Computed values

According to HSE06, an O vacancy near the interface of monoclinic HfO2 with its (001) face on amorphous SiO2 (0.2 Å into the monoclinic HfO2 from interface 1, at a site bonded to 2 Hf + 1 Si) (remark: one site in one model; this method missed its lab check) has a (0/-1) charge transition level above the VBM of monoclinic HfO2 of 5.32 eV, a (0/-1) charge-state transition energy measured downward from the bottom of the monoclinic HfO2 conduction band of 0.36 eV, a trap energy E_T − E_V for the 0/-1 transition, with respect to the a-SiO2 valence band of 5.86 eV, a thermodynamic transition level (0/-1), energy below the conduction band minimum of amorphous SiO2 of 1.61 eV, a (-1/-2) charge transition level above the VBM of monoclinic HfO2 of 5.57 eV and a (-1/-2) charge-state transition energy measured downward from the bottom of the monoclinic HfO2 conduction band of 0.11 eV.